Simulation summary

Within PBE0-D3(BJ) on r2SCAN+rVV10 geometries, one NH3 molecule in amorphous SiO2 with one OH group to six Si (modelled as Si36O75H6) (at one cell's bottleneck, centred 2.04 Å from the nearest atom of the undisturbed glass, closest contact H to O 2.18 Å) (remark: not checked against measurements; the glass is a bond-switching model; one of the path's saddles is unconfirmed, so the barrier may be too low; a lower path may be missing) is found to have a barrier to permeation (highest point of the easiest path through the glass, relative to the free gas) of -0.12 eV and a barrier to diffusion (highest point of the easiest path through the glass, relative to the lowest site) of 0.71 eV.
One Ar atom in a-Ga2O3 (at one cell's bottleneck, in a ring of 5 Ga and 5 O atoms, centred 1.12 Å from the nearest atom of the undisturbed glass, closest contact Ar to O 2.57 Å) was studied in r2SCAN+rVV10 (remark: not checked against measurements; a learned potential made the glass; bonds of the glass change; a lower path may be missing), where its barrier to permeation (highest point of the easiest path through the glass, relative to the free gas) equals 4.06 eV, its barrier to diffusion (highest point of the easiest path through the glass, relative to the lowest site) equals 2.62 eV and its zero-point correction to the barrier to permeation equals 0.03 eV.
One H2O molecule in amorphous ZnSnO3 (at one cell's bottleneck, in a ring of 3 Sn, 2 Zn and 5 O atoms, centred 1.67 Å from the nearest atom of the undisturbed glass, closest contact H to O 1.27 Å) was studied in rev-vdW-DF2 on r2SCAN+rVV10 geometries (remark: not checked against measurements; a learned potential made the glass; bonds of the glass change; for the intact gas, which may also react with the glass), where its barrier to permeation (highest point of the easiest path through the glass, relative to the free gas) equals 2.81 eV.
Within PBE0-D3(BJ) on r2SCAN+rVV10 geometries, one CH4 molecule in amorphous TiSi2O6 (at one cell's bottleneck, in a ring of 1 Ti, 7 Si and 8 O atoms, centred 1.74 Å from the nearest atom of the undisturbed glass, closest contact H to O 2.19 Å) (remark: not checked against measurements; a learned potential made the glass) is found to have a barrier to permeation (highest point of the easiest path through the glass, relative to the free gas) of 1.55 eV and a barrier to diffusion (highest point of the easiest path through the glass, relative to the lowest site) of 1.94 eV.
Within PBE0-D3(BJ) on r2SCAN+rVV10 geometries, one H2 molecule in a-HfAl2O5 (remark: not checked against measurements; a learned potential made the glass; for the intact gas, which may also react with the glass; may be too low, as a cell with no path isn't counted; in some cells one of the path's saddles is unconfirmed, so the barrier may be too low) is found to have a barrier to permeation (highest point of the easiest path through the glass, relative to the free gas, median over 4 cells) of 1.52 eV and a barrier to diffusion (highest point of the easiest path through the glass, relative to the lowest site, median over 4 cells) of 1.35 eV.
Within r2SCAN on r2SCAN+rVV10 geometries, one H2O molecule in a-Si2N2O (at one cell's bottleneck, in a ring of 6 Si, 4 N and 2 O atoms, centred 1.89 Å from the nearest atom of the undisturbed glass, closest contact H to O 1.29 Å) (remark: not checked against measurements; a learned potential made the glass; for the intact gas, which may also react with the glass) is found to have a barrier to permeation (highest point of the easiest path through the glass, relative to the free gas) of 3.03 eV and a barrier to diffusion (highest point of the easiest path through the glass, relative to the lowest site) of 3.53 eV.
Within r2SCAN+rVV10, one CO molecule in a-GeS2 (single-cell bottleneck, center-to-nearest-atom distance 2.46 Å in the pristine glass, closest approach 3.00 Å between O and S) (remark: not checked against measurements; a learned potential made the glass) is found to have a barrier to permeation (highest point of the easiest path through the glass, relative to the free gas) of 0.36 eV, a barrier to diffusion (highest point of the easiest path through the glass, relative to the lowest site) of 0.51 eV and a zero-point correction to the barrier to permeation of 0.03 eV.
Within PBE0-D3(BJ) on r2SCAN+rVV10 geometries, one HF molecule in SiO2 glass of ordinary density modelled by the bond-switching method (at one cell's bottleneck, in a ring of 8 Si and 8 O atoms, centred 2.02 Å from the nearest atom of the undisturbed glass, closest contact H to O 1.50 Å) (remark: not checked against measurements; the glass is a bond-switching model) is found to have a barrier to permeation (highest point of the easiest path through the glass, relative to the free gas) of 0.33 eV and a barrier to diffusion (highest point of the easiest path through the glass, relative to the lowest site) of 0.78 eV.
Within r2SCAN on r2SCAN+rVV10 geometries, one Ar atom in glassy SiO_x at x = 1.5 (Si44O66 structural model) (at one cell's bottleneck, in a ring of 6 Si and 6 O atoms, centred 1.95 Å from the nearest atom of the undisturbed glass, closest contact Ar to O 2.48 Å) (remark: not checked against measurements; the glass is a bond-switching model) is found to have a barrier to permeation (highest point of the easiest path through the glass, relative to the free gas) of 2.36 eV and a barrier to diffusion (highest point of the easiest path through the glass, relative to the lowest site) of 2.46 eV.
One H2O molecule in BSG (Si30B8O72, B:Si = 4:15) (at one cell's bottleneck, in a ring of 8 Si, 2 B and 10 O atoms, centred 2.21 Å from the nearest atom of the undisturbed glass, closest contact H to O 1.86 Å) was studied in rev-vdW-DF2 on r2SCAN+rVV10 geometries (remark: not checked against measurements; the glass is a bond-switching model; a lower path may be missing), where its barrier to permeation (highest point of the easiest path through the glass, relative to the free gas) equals 0.59 eV and its barrier to diffusion (highest point of the easiest path through the glass, relative to the lowest site) equals 1.10 eV.
Within r2SCAN on r2SCAN+rVV10 geometries, one H2 molecule in a-MgAl2O4 (remark: not checked against measurements; a learned potential made the glass; in some cells a lower path may be missing) is found to have a barrier to permeation (highest point of the easiest path through the glass, relative to the free gas, median over 5 cells) of 1.96 eV and a barrier to diffusion (highest point of the easiest path through the glass, relative to the lowest site, median over 5 cells) of 1.66 eV.
Within rev-vdW-DF2 on r2SCAN+rVV10 geometries, one NH3 molecule in silicon-rich hydrogenated amorphous silicon nitride (SiN:H) with 13% H (modelled as Si52N56H16) (remark: not checked against measurements; the glass is a bond-switching model; for the intact gas, which may also react with the glass; in some cells the gas only turns or shifts at the saddle, or a lower path may be missing, or the gas reacts beyond the saddle, or one of the path's saddles is unconfirmed, so the barrier may be too low) is found to have a barrier to permeation (highest point of the easiest path through the glass, relative to the free gas, median over 5 cells) of 3.37 eV and a barrier to diffusion (highest point of the easiest path through the glass, relative to the lowest site, median over 5 cells) of 3.84 eV.
Within rev-vdW-DF2 on r2SCAN+rVV10 geometries, one triplet O2 molecule in a-HfO2 (at one cell's bottleneck, in a ring of 4 Hf and 4 O atoms, centred 1.77 Å from the nearest atom of the undisturbed glass, closest contact O to O 2.09 Å) (remark: not checked against measurements; a learned potential made the glass; the search can miss sites where the gas takes an electron or reacts; for the intact gas, which may also react with the glass; the gas is partly an ion, which semilocal DFT favours; some of the gas's spin passes to the glass; a lower path may be missing) is found to have a barrier to permeation (highest point of the easiest path through the glass, relative to the free gas) of 3.98 eV and a barrier to diffusion (highest point of the easiest path through the glass, relative to the lowest site) of 2.86 eV.
One H2O molecule in a-Na2Si2O5 (at one cell's bottleneck, in a ring of 4 Na, 2 Si and 6 O atoms, centred 0.4 Å from the nearest atom of the undisturbed glass, closest contact H to O 1.60 Å) was studied in PBE0-D3(BJ) on r2SCAN+rVV10 geometries (remark: not checked against measurements; a learned potential made the glass; bonds of the glass change; for the intact gas, which may also react with the glass; a lower path may be missing), where its barrier to permeation (highest point of the easiest path through the glass, relative to the free gas) equals 0.27 eV and its barrier to diffusion (highest point of the easiest path through the glass, relative to the lowest site) equals 1.41 eV.
Within PBE0-D3(BJ) on r2SCAN+rVV10 geometries, one Kr atom in a-Y2Si2O7 (at one cell's bottleneck, in a ring of 4 Y, 2 Si and 6 O atoms, centred 1.39 Å from the nearest atom of the undisturbed glass, closest contact Kr to O 2.71 Å) (remark: not checked against measurements; a learned potential made the glass; bonds of the glass change; a lower path may be missing) is found to have a barrier to permeation (highest point of the easiest path through the glass, relative to the free gas) of 4.55 eV and a barrier to diffusion (highest point of the easiest path through the glass, relative to the lowest site) of 3.67 eV.
Within r2SCAN+rVV10, one Kr atom in organosilicate glass (SiCOH) with one methyl group to each Si (modelled as Si22C22O33H66) (at one cell's bottleneck, centred 1.75 Å from the nearest atom of the undisturbed glass, closest contact Kr to H 2.79 Å) (remark: not checked against measurements; the glass is a bond-switching model; the barrier is only a lower bound for its path; one of the path's saddles is unconfirmed, so the barrier may be too low) is found to have a barrier to permeation (highest point of the easiest path through the glass, relative to the free gas) of 0.25 eV, a barrier to diffusion (highest point of the easiest path through the glass, relative to the lowest site) of 0.43 eV and a zero-point correction to the barrier to permeation of 0.01 eV.